HSE06+D3 predicts that trigonal calcium astatide (CaAt2) (P-3m1) (+2% (0001) biaxial strain) has a V/N of 45.8 Å3/atom.